First-principles data

tetragonal (P42/nmc) ZrO2 with Si on 6.25% of the cation sites, clamped to the polar phase's (001) plane at -2% biaxial strain, in its own lowest orientation, one quasi-random Zr30Si2O64 cell by r2SCAN+rVV10 (remark: not checked against measurements) → shortest edge of the pseudocubic cell 4.948 Å, middle edge of the pseudocubic cell 5.107 Å, longest edge of the pseudocubic cell 5.200 Å
Pbca Hf₀.₅Zr₀.₅O₂ with 6.25% Ge cation-site substitution and 1.56% uncompensated O-site vacancies, stress-free, Hf₁₅Zr₁₅Ge₂O₆₃ SQS supercell, one configuration by GGA-PBEsol (remark: not checked against measurements) → shortest edge of the pseudocubic cell 5.004 Å, middle edge of the pseudocubic cell 5.062 Å, longest edge of the pseudocubic cell 5.223 Å
tetragonal (P42/nmc) Hf0.5Zr0.5O2 with Ge on 9.38% of the cation sites, stress-free, one quasi-random Zr15Hf14Ge3O64 cell by r²SCAN (remark: not checked against measurements) → shortest edge of the pseudocubic cell 5.057 Å, middle edge of the pseudocubic cell 5.057 Å, longest edge of the pseudocubic cell 5.247 Å
antipolar orthorhombic (Pbca) HfO2 with V on 12.5% of the cation sites and compensating vacancies on 3.12% of the cation sites, stress-free, one quasi-random Hf27V4O64 cell by r²SCAN (remark: not checked against measurements) → shortest edge of the pseudocubic cell 4.961 Å, middle edge of the pseudocubic cell 5.056 Å, longest edge of the pseudocubic cell 5.205 Å